DFT results

With hybrid DFT (HSE06), we obtain for a Hf atom (bonded to 8 O at 2.10 to 2.35 Å; 4.4 Å into the amorphous HfO2 from the interface) in a stack of bilayer of a-HfO2 on top of a-In2O3 (remark: one small model of the interface) an IAO-derived net atomic charge q(Hf) in the ground state of 1.55 e. Calculations on a Hf atom (bonded to 7 O at 2.02 to 2.60 Å; 4.9 Å into the amorphous HfO2 from the interface) in a stack of bilayer of a-HfO2 on top of a-Al2O3 with hybrid DFT (HSE06) (remark: one small model of the interface) yield an IAO-derived net atomic charge q(Hf) in the ground state of 1.54 e.